Calculated properties

compound & symmetry & system & functional & remark & result \\
\hline
lead cadmium zinc selenide Pb$_6$CdZnSe$_8$ & P2/m & - & PBE & - & hole mass (harmonic mean over directions) 0.200 m_e \\
magnesium yttrium oxide MgY$_2$O$_4$ & I4/mmm & - & rSCAN & doubtful & hole mass (harmonic mean over directions) 1.267 m_e \\
magnesium oxide MgO & P4$_2$/mnm & - & PBE & - & hole mass (harmonic mean over directions) 2.007 m_e \\
ordered Cd$_{0.5}$Zn$_{0.5}$Te & R3m & sheared by +3.38% between the [1$\bar{1}$00] and [11$\bar{2}$0] axes & PBEsol & - & hole mass (harmonic mean over directions) 0.166 m_e; energy relative to the unstrained cell 2.195 meV/atom; shear stress 0.671 GPa \\
SbB2N3 & P63/mcm & - & r2SCAN+rVV10 & - & hole mass (harmonic mean over directions) 1.304 m_e \\
ordered Ge$_{0.5}$Si$_{0.5}$O$_2$ & P2$_1$ & - & PBEsol & doubtful & hole mass (harmonic mean over directions) 2.713 m_e \\
indium scandium zinc oxide InScZnO$_4$ & R3m & +2% [11$\bar{2}$0] uniaxial strain & PBEsol & - & hole mass (harmonic mean over directions) 1.889 m_e \\
rubidium platinum palladium fluoride Rb$_4$PtPdF$_{12}$ & R$\bar{3}$m & at p = 6 GPa & PW91 & doubtful & hole mass (harmonic mean over directions) 9.105 m_e \\
SnHfO4 & P-421m & - & GLLB-SC & - & hole mass (harmonic mean over directions) 1.546 m_e \\
lanthanum lutetium aluminum oxide LaLuAl$_2$O$_6$ & P$\bar{3}$m1 & - & mBJ & - & hole mass (harmonic mean over directions) 3.229 m_e \\
ZrSiO4 & F-43m & - & PBEsol & doubtful & hole mass (harmonic mean over directions) 2.084 m_e \\
strontium hafnium titanium oxide Sr$_2$HfTiO$_6$ & Amm2 & (001) plane strained biaxially by -1.6% & PBEsol & doubtful & hole mass (harmonic mean over directions) 1.361 m_e \\